Simulation summary

[r2SCAN+rVV10] Fm-3m Pd(111) on Fd-3m ZrMo2(111): work of separation = 5.21 J/m², shortest distance across = 2.66 Å, contact potential = 0.66 eV
[r2SCAN+rVV10] Pm-3m MgAg(110) on P63/mmc MoSe2(0001) (remark: this method failed a lab check: work of separation): work of separation = 0.67 J/m²
[r2SCAN+rVV10] CdTe(110)/CuAlS2(110) interface: work of separation = 0.29 J/m², shortest distance across = 2.60 Å, interface dipole = -0.42 eV
[r2SCAN+rVV10] Zr(0001)/Ge2Sb2Te5(0001) interface (remark: this method failed a lab check: work of separation): work of separation = 1.99 J/m²
[r2SCAN+rVV10] Ru(10-11)/TiGe2(010) interface: work of separation = 3.99 J/m², shortest distance across = 2.42 Å, contact potential = 0.40 eV
[r2SCAN+rVV10] C2/m AlNbO4(110) on F-43m LuNiSb(110): work of separation = 1.72 J/m², shortest distance across = 2.07 Å, interface dipole = 0.23 eV
[r2SCAN+rVV10] MoSe2(0001)/TiO2(110) [P4_2/mnm] interface: work of separation = 0.31 J/m², shortest distance across = 3.13 Å, interface dipole = -0.14 eV
[r2SCAN+rVV10] cubic ZnS(110)/Nb2O5(100) interface: work of separation = 0.45 J/m², shortest distance across = 1.99 Å, interface dipole = 0.21 eV
[r2SCAN+rVV10] Pm-3m TiTc(100) on P42/mmc PtS(101) (remark: this method failed a lab check: work of separation): work of separation = 3.50 J/m²
[r2SCAN+rVV10] B6As(10-11)/MgO(100) interface: work of separation = 0.42 J/m², shortest distance across = 2.77 Å, interface dipole = 0.14 eV
[r2SCAN+rVV10] LaCuOS(001)/DyNiSb(100) interface: work of separation = 1.92 J/m², shortest distance across = 2.20 Å, interface dipole = 0.18 eV
[r2SCAN+rVV10] Ba4Ta2O9(0001)/Ca2Pt3O8(0001) interface: work of separation = 1.19 J/m², shortest distance across = 2.31 Å, interface dipole = -2.18 eV
[r2SCAN+rVV10] MgSiN2(100)/Cu2CdGeS4(110) interface: work of separation = 0.91 J/m², shortest distance across = 1.98 Å, interface dipole = -0.73 eV
[r2SCAN+rVV10] ZnTe(111)B/GeSb2Te4(0001) interface: work of separation = 0.37 J/m², shortest distance across = 2.69 Å, interface dipole = 1.33 eV
[r2SCAN+rVV10] Au(111)/InAs(111)A interface (remark: this method failed a lab check: work of separation): work of separation = 1.37 J/m²
[r2SCAN+rVV10] Pd2Si(11-21)/CoF2(101) interface (remark: this method failed a lab check: work of separation): work of separation = 0.79 J/m²